Computed values

We ran r²SCAN on HSE06 geometries on a Rh atom occupying a Zr lattice site in monoclinic zirconium dioxide (charge +1, spin 1, about C1 symmetry, nucleus: O with 1 Rh at 2.03 Å and 3 Zr at 2.19 to 2.32 Å, 2.03 Å from the atom with the most spin) and found that its eQV_zz/h at the ¹⁷O nucleus is -3.96 MHz and its atomic spin population (Voronoi partitioning) is 0.055 electrons. When Ge on Al's site next to Zn on Al's site in alpha-Al2O3 (R-3c) (charge -1, spin 1/2, about C3 symmetry, nucleus: O with 2 Al at 1.83 Å, 1 Ge at 1.99 Å and 1 Zn at 2.22 Å, 1.99 Å from the atom with the most spin, mean of 3 alike) is calculated with r²SCAN on HSE06 geometries (remark: this charge is never the stable one), the eQV_zz/h at the ¹⁷O nucleus is 3.03 MHz and the atomic spin population (Voronoi partitioning) is 0.057 electrons.